Computed values

PBEsol ΔSCF on r2SCAN+rVV10 geometries gives a surface Al atom (bonded to 6 Ru and 3 Al, and to 2 C and Cr of the adsorbate; 0.1 Å below the adsorbate-free surface's top heavy atom) beside reacted Cr(CO)6 (split into C5CrO5 (on Al and Ru) and CO (on Al and Ru)) on bare RuAl(110) (coverage 1.00 per nm²) (remark: its lab check passed, but had no case like this; other products may be lower) a core-level Al 2p3/2 binding-energy shift (relative to the substrate's own line) of 0.64 eV. PBEsol ΔSCF on r2SCAN+rVV10 geometries gives a surface Al atom (bonded to 3 N, and to F of the adsorbate; 0.1 Å above the adsorbate-free surface's top heavy atom; Al-N 1.84 to 1.92 Å, Al-adsorbate F 1.68 Å) beside reacted SF6 (split into F3S (on N) and 3 × F (on Al)) on clean (10-10) surface of AlN (coverage 1.08 × 10¹⁴ cm⁻²) (remark: its lab check passed, but had no case like this; other products may be lower) a core-level Al 2p3/2 binding-energy shift (relative to the substrate's own line) of -0.02 eV. HSE06 ΔSCF on r2SCAN+rVV10 geometries gives a surface Al atom (bonded to 3 O, and to O of the adsorbate; 0.1 Å above the adsorbate-free surface's top heavy atom; one of 3 alike) beside intact adsorbed W(CO)6 on clean α-Al2O3(0001) (coverage 0.73 × 10¹⁴ cm⁻²) (remark: its lab check passed, but had no case like this) a core-level Al 2p3/2 binding-energy shift (relative to the substrate's own line) of 0.32 eV. r2SCAN ΔSCF on r2SCAN+rVV10 geometries predicts that an Al atom (in CH5AlN; bonded to N and C, and to 2 O of the surface) of the adsorbed product of the step O-AlMe2* + NH3 → O-AlMe(NH2)* + CH4 (earlier: AlMe3 monomer binds at O-H and loses Me as CH4) on α-cristobalite SiO2(101) with 4.9 single silanols per nm² (coverage 0.61 per nm²) (remark: not checked against measurements; the product may have lower forms) has a core-level Al 2p3/2 binding-energy shift (relative to Al bonded to 3 C in gaseous AlMe3) of 0.15 eV, an initial-state part of the Al 2p3/2 shift (relative to Al bonded to 3 C in gaseous AlMe3) of 0.72 eV and a final-state (screening) part of the Al 2p3/2 shift (relative to Al bonded to 3 C in gaseous AlMe3) of -0.57 eV. r2SCAN ΔSCF on r2SCAN+rVV10 geometries predicts that a surface Al atom (bonded to 8 Ni and 5 Al, and to C of the adsorbate; 2.0 Å below the adsorbate-free surface's top heavy atom) beside reacted CF (split into C (on Al and Ni) and F (on Al)) on clean (110) surface of NiAl (coverage 1.08 × 10¹⁴ cm⁻²) (remark: its lab check passed, but had no case like this; other products may be lower) has a core-level Al 2p3/2 binding-energy shift (relative to the substrate's own line) of 0.21 eV, an initial-state part of the Al 2p3/2 shift (relative to the substrate's own line) of 0.24 eV and a final-state (screening) part of the Al 2p3/2 shift (relative to the substrate's own line) of -0.03 eV.